Formula	Space group	Method	Result
rhombohedral Mg7Pd	R-3m	DFT (r2SCAN)	average partial charge on magnesium by Bader partitioning 0.59 e; average partial charge on palladium by Bader partitioning -4.14 e
tetragonal Cs2RbSn2Br7	I4/mmm	r2SCAN+rVV10	average partial charge on cesium by Bader partitioning 0.87 e; average partial charge on rubidium by Bader partitioning 0.90 e; average partial charge on tin by Bader partitioning 1.17 e; average partial charge on bromine by Bader partitioning -0.71 e
tetragonal La5In3	I4/mcm	DFT (r2SCAN)	average partial charge on lanthanum by Bader partitioning 1.02 e; average partial charge on indium by Bader partitioning -1.70 e
triclinic CrNb2Te2Se4	P1	r2SCAN+rVV10	average partial charge on chromium by Bader partitioning 0.87 e; average partial charge on niobium by Bader partitioning 1.53 e; average partial charge on tellurium by Bader partitioning -0.40 e; average partial charge on selenium by Bader partitioning -0.78 e
tetragonal PuPdPt2	P4/mmm	DFT (r2SCAN)	average partial charge on plutonium by Bader partitioning 1.56 e; average partial charge on palladium by Bader partitioning -0.26 e; average partial charge on platinum by Bader partitioning -0.65 e
orthorhombic Cu3O2(PO4)	Cmc2_1	DFT (r2SCAN)	average partial charge on copper by Bader partitioning 1.30 e; average partial charge on phosphorus by Bader partitioning 3.85 e; average partial charge on oxygen by Bader partitioning -1.29 e
cubic Ba2PaWO6	Fm-3m	r2SCAN+U	average partial charge on barium by Bader partitioning 1.59 e; average partial charge on protactinium by Bader partitioning 2.83 e; average partial charge on tungsten by Bader partitioning 2.09 e; average partial charge on oxygen by Bader partitioning -1.35 e
AgZn2AlTe4	I-42m	r2SCAN+rVV10	average partial charge on silver by Bader partitioning 0.13 e; average partial charge on zinc by Bader partitioning 0.61 e; average partial charge on aluminum by Bader partitioning 2.00 e; average partial charge on tellurium by Bader partitioning -0.84 e